Computed values

Al6As5Se [C2/m] was studied in HISS, where its calculated electronic band gap equals 0.00 eV.

The (10-10) surface of YAgAl4Ge2 [R-3m] (3.6 Å film) was studied in LDA, where its electron work function equals 4.22 eV.

Sc₂Ge [P4/nmm] was studied in HSE06, where its electronic DOS in a window of about ±0.2 eV centered on the Fermi energy equals 0.343 states/eV per atom.

GaAg₈ [I4/mmm] was studied in rev-vdW-DF2, where its electronic DOS in a window of about ±0.2 eV centered on the Fermi energy equals 0.273 states/eV per atom.